First-principles data

crystal	space group	theory	remark	net moment [μB/atom]
Cs2AgSbF11	P1, #1	r2SCAN	the magnetic order is undecided	0.1
perchlorate of potash	Pnma, #62	r2SCAN	-	0.0
Li3Sc3Nb2C4	P-3m1	r2SCAN	-	0.1
trinickel tellurate	P1, #1	r2SCAN+U	the magnetic order is undecided	0.1
FeCoNi2Al4	P4/mmm, #123	r2SCAN	-	0.0
Tb2Mg3Ni2	Cmmm, #65	PBE	4f moments left out	0.0
K2BiAuO4	P-1	r2SCAN	-	0.0
YCuTi2S6	R-3, #148	r2SCAN+rVV10	-	0.0
Ca5Ru	I4/m	r2SCAN+rVV10	-	0.0
VCr2B2	Pmma, #51	r2SCAN	-	0.0
Mg2ScAlSe5	P3m1	r2SCAN+rVV10	-	0.0
NaBeSb	P63/mmc, #194	HSE06	-	0.0